Calculated properties

crystal	system	functional	remark	result
thermal ALD of ZrAl3 on Al-terminated D023-ZrAl3(110) from Zr(N(CH3)2)3Cp, then AlCl3, then H2	doses: 10 Pa for 2 s then 100 Pa for 10 s then 100 Pa for 10 s, with 5 s purges	a mean-field microkinetic model on RPBE//rev-vdW-DF2 (worse than guessing on published processes)	this model missed its lab check; the model has no sink for the precursor's carbon, so any that stays limits growth; etching; that may be false, as this functional puts deposition too far uphill; the amount may depend on the film's assumed reach	net areal density of Al atoms added per cycle at 300 °C -11 atoms/nm²; net areal density of Zr atoms added per cycle at 300 °C -3.8 atoms/nm²; net areal density of Al atoms added per cycle at 400 °C -11 atoms/nm²; net areal density of Zr atoms added per cycle at 400 °C -3.8 atoms/nm²
thermal ALD of CuAl on Al/Cu-terminated η2-CuAl(001) (axes b < c < a) from [CuI]3, then Al(CH3CH(CH2)CH3)3	doses: 10 Pa for 2 s then 100 Pa for 10 s, with 5 s purges	a mean-field microkinetic model on rev-vdW-DF2 (worse than guessing on published processes)	this model missed its lab check; growth may be false or begin too cold, as the functionals may put it too far downhill; growth from the precursor alone may be false; unlimited, CVD-like growth from an endless supply of gas, off the film's composition, with solid C favoured; the co-reactant alone keeps depositing its own metal	net areal density of Al atoms added per cycle at 400 °C 7.2e+06 atoms/nm²; net areal density of Cu atoms added per cycle at 400 °C 39000 atoms/nm²
thermal ALD of IrAl on Al/Ir-terminated IrAl(110) from Ir(C2H4)2Cp, then Al(CH3)2Cl, then H2	doses: 10 Pa for 2 s then 100 Pa for 10 s then 100 Pa for 10 s, with 5 s purges	a mean-field microkinetic model on rev-vdW-DF2 (worse than guessing on published processes)	this model missed its lab check; the model has no sink for the precursor's carbon, so any that stays limits growth; no growth of IrAl; that may be false, as this functional puts deposition too far uphill; not yet steady	net areal density of Al atoms added per cycle at 100 °C 0.047 atoms/nm²; net areal density of Ir atoms added per cycle at 100 °C 0.047 atoms/nm²
Ni₂Al₃ thermal ALD with alternating Ni(PF₃)₄ and Al(C₂H₅)₃ pulses, Ni(PF₃)₄ first, on Al-terminated Ni₂Al₃(10-11)	doses: 10 Pa for 2 s then 100 Pa for 10 s, with 5 s purges	a mean-field microkinetic model on r²SCAN+rVV10//rev-vdW-DF2 (worse than guessing on published processes)	this model missed its lab check; the cycles deposit an excess of the co-reactant's metal, with solid Al4C3 favoured; not yet steady	net areal density of Al atoms added per cycle at 200 °C 1.3 atoms/nm²; net areal density of Ni atoms added per cycle at 200 °C 0.00 atoms/nm²
thermal ALD of CoAl on Al/Co-terminated CoAl(110) from Co(tmeda)Cl₂, then Al(CH₃)₃, then H₂	doses: 10 Pa for 2 s then 100 Pa for 10 s then 100 Pa for 10 s, with 5 s purges, tmeda: tetramethylethylenediamine	a mean-field microkinetic model on optB88-vdW//rev-vdW-DF2 (worse than guessing on published processes)	this model missed its lab check; the model has no sink for the precursor's carbon, so any that stays limits growth; self-limited growth, with solid AlN favoured	net areal density of Al atoms added per cycle at 200 °C 0.52 atoms/nm²; net areal density of Co atoms added per cycle at 200 °C 0.52 atoms/nm²; net areal density of Al atoms added per cycle at 300 °C 2.9 atoms/nm²; net areal density of Co atoms added per cycle at 300 °C 2.8 atoms/nm²
thermal ALD of RhAl on Al/Rh-terminated RhAl(110) from [RhCl(CO)2]2, then Al(N(CH3)2)3, then H2	doses: 10 Pa for 2 s then 100 Pa for 10 s then 100 Pa for 10 s, with 5 s purges	a mean-field microkinetic model on rev-vdW-DF2 (worse than guessing on published processes)	this model missed its lab check; growth from the precursor alone may be false; the model has no sink for the precursor's carbon, so any that stays limits growth; self-limited growth, with solid C favoured	net areal density of Al atoms added per cycle at 200 °C 11 atoms/nm²; net areal density of Rh atoms added per cycle at 200 °C 11 atoms/nm²
three-step thermal ALD of NiAl with NiCl₂, Al(CH₃)₃ and H₂ pulses, in that order, on Al-terminated NiAl(100)	doses: 10 Pa for 2 s then 100 Pa for 10 s then 100 Pa for 10 s, with 5 s purges	a mean-field microkinetic model on optB88-vdW//rev-vdW-DF2 (worse than guessing on published processes)	this model missed its lab check; growth may be false or begin too cold, as the functionals may put it too far downhill; growth from the precursor alone may be false; saturation is unsure, as dense layers rebuild the surface; self-limited growth, off the film's composition, with solid C favoured; the amount may depend on the film's assumed reach; growth that counts as self-limited may still rise with the dose; the cycles swing, perhaps falsely, and their mean is taken	net areal density of Al atoms added per cycle at 400 °C 14 atoms/nm²; net areal density of Ni atoms added per cycle at 400 °C 9.9 atoms/nm²
thermal ALD of TiAl on Al-terminated γ-TiAl(110) from Ti(N(CH3)2)2Cl2, then Al(C2H5)3	doses: 10 Pa for 2 s then 100 Pa for 10 s, with 5 s purges	a mean-field microkinetic model on optB88-vdW//rev-vdW-DF2 (worse than guessing on published processes)	this model missed its lab check; growth from the precursor alone may be false; the model has no sink for the precursor's carbon, so any that stays limits growth; saturation is unsure, as dense layers rebuild the surface; growth, off the film's composition, with solid TiC favoured; the co-reactant alone keeps depositing its own metal	net areal density of Al atoms added per cycle at 300 °C 3.1 atoms/nm²; net areal density of Ti atoms added per cycle at 300 °C 1.1 atoms/nm²